First-principles data

formula & case & functional & maximum attractive force on the departing SiO [eV/Å] & vertical displacement of SiO at maximum force [angstrom] & ejection angle from the surface normal as the SiO clears the surface [degrees] & in-plane COM kinetic energy of the outgoing SiO as it escapes the surface [eV] & E_kin (rot. + vib.) of the outgoing SiO as it escapes the surface [eV] & substrate kinetic energy as SiO escapes from the surface [eV] \\
\hline
Si₀.₅Ge₀.₅(100)-(2×1):H, one H per dimer atom, with an added O areal density of 3.3 nm⁻² & recoil ejection of SiO from the surface, 14.81 eV outward normal kick, whole SiO moiety with shared ligands, anchored by 3 Si-Ge and 1 O-Si bonds, Si 3.54 Å below the highest atom, 1.22 nm² cell, 0 K, 1 trajectory & r2SCAN molecular dynamics & 9.80 & 0.53 & 9 & 0.11 & 0.64 & 1.75 \\